DFT results

crystal	symmetry	system	functional	result
PuZn₂	No. 227	-	HSE06	DOS within ~0.4 eV of E_F 0.896 states/eV per atom; spin polarization near E_F 44.78 %; largest atomic spin magnetic moment 5.137 Bohr magnetons
BiHfZr	No. 62	Mg on the Bi site (Mg_Bi), 1 out of 8	r²SCAN	DOS within ~0.4 eV of E_F 0.829 states/eV per atom
Zr3TiMoC5	Cm	neutral B interstitial, 30-atom cell	PBEsol	DOS within ~0.4 eV of E_F 0.261 states/eV per atom
InPt₄Sr₂Zn₃	No. 115	Tl on the In site (Tl_In), 1 out of 4	HSEsol	DOS within ~0.4 eV of E_F 0.292 states/eV per atom
BaLa₂Mg₃	No. 123	neutral La vacancy defect (Vac_La), supercell size: 24 atoms	PBEsol	DOS within ~0.4 eV of E_F 1.078 states/eV per atom
CrHfP	No. 62	-	HSE12	DOS within ~0.4 eV of E_F 0.220 states/eV per atom; spin polarization near E_F -52.77 %; largest atomic spin magnetic moment 3.063 Bohr magnetons
Fe₂Mn₃Si₃	No. 193	-	rMS-RPBEl	DOS within ~0.4 eV of E_F 0.526 states/eV per atom; spin polarization near E_F -37.36 %; largest atomic spin magnetic moment 3.157 Bohr magnetons
Sr6AgIn	C2/m	neutral In-on-Sr antisite (13-fold site), 32-atom cell	optB88-vdW	DOS within ~0.4 eV of E_F 0.902 states/eV per atom
Au₅Cu₄Ga₂	No. 12	-	PBEsol	DOS within ~0.4 eV of E_F 0.285 states/eV per atom
CsF₅Pd₂	No. 12	-	r²SCAN	DOS within ~0.4 eV of E_F 0.495 states/eV per atom
GeTi₃	No. 223	neutral Ti vacancy defect (Vac_Ti), supercell size: 32 atoms	r2SCAN+SOC	DOS within ~0.4 eV of E_F 1.258 states/eV per atom
Co₄GaGe₃Y₂	No. 115	Si on the Ga site (Si_Ga), 1 out of 4	r²SCAN	DOS within ~0.4 eV of E_F 0.722 states/eV per atom